Simulation summary

[a mean-field microkinetic model on optB88-vdW//rev-vdW-DF2 (worse than guessing on published processes)] thermal ALD of RuAl on Al-terminated RuAl(100) from Ru(tmm)(CO)3, then Al(CH3)3, then H2, doses: 10 Pa for 2 s then 100 Pa for 10 s then 100 Pa for 10 s, with 5 s purges, tmm: trimethylenemethane (remark: this model missed its lab check; growth from the precursor alone may be false; the model has no sink for the precursor's carbon, so any that stays limits growth; growth, off the film's composition, with solid C favoured; the co-reactant alone keeps depositing its own metal): net Al loading per cycle at T = 400 °C = 2.6 atoms/nm², net Ru loading per cycle at T = 400 °C = 0.53 atoms/nm²
[a mean-field microkinetic model on RPBE//rev-vdW-DF2 (worse than guessing on published processes)] NiAl thermal ALD (Ni(acac)2 → AlH(CH₃)₂) on Al/Ni-terminated NiAl(110), doses: 10 Pa for 2 s then 100 Pa for 10 s, with 5 s purges, acac: acetylacetonate (remark: this model missed its lab check; the model has no sink for the precursor's carbon, so any that stays limits growth; saturation is unsure, as dense layers rebuild the surface; the cycles deposit an excess of the co-reactant's metal, with solid C favoured; the co-reactant alone keeps depositing its own metal): net Al loading per cycle at T = 400 °C = 5.1 atoms/nm², net Ni loading per cycle at T = 400 °C = 0.00 atoms/nm²